When rhombohedral SnGeSSe (space group No. 160) is calculated with MACE-MPA-0 (machine-learned potential), the bulk modulus is 31 GPa.